Simulation summary

SrLiSb (space group P-6m2) (on the lattice of SrLiBi) was studied in hybrid DFT (HSE06), where its mean distance to the nearest neighbour equals 3.033 Å and its mean distance from the Sb site to its 3 nearest neighbours equals 2.753 Å. NbMoSe2Te2 (space group P3m1) was studied in hybrid DFT (HSE06), where its calculated band gap equals 0.00 eV. hcp silver (space group P63/mmc) was studied in HSE12, where its density of states within about 0.4 eV of the Fermi level equals 0.245 states/eV per atom and its highest zone-centre vibration of the computed cell equals 160.9 cm⁻¹. La3YLu2Se3S3 (space group Cm) was studied in r2SCAN+SOC, where its density of states within about 0.4 eV of the Fermi level equals 0.429 states/eV per atom. Sc3CoNi2 (space group P4/mmm) was studied in hybrid DFT (HSE06), where its calculated band gap equals 0.00 eV. Within DFT-PBEsol, Sr2CdO3 (space group Imm2) (+2.4% biaxial strain in the (001) plane, other dimensions held) (remark: doubtful: the cells may differ in a second way, such as a distortion that only some of them made, so their differences needn't come from the stated change) is found to have a lowest optical phonon at the zone centre (negative if imaginary) of 68.26 cm⁻¹. InSiCN (space group P3m1) was studied in DFT (LDA), where its lowest optical phonon at the zone centre (negative if imaginary) equals 159.8 cm⁻¹. Within r2SCAN-L, ordered Sn0.125Ge0.625Si0.25 (space group Pmm2) (remark: doubtful: it includes the strain energy of another functional's geometry) is found to have an energy of formation of 0.05 eV/atom.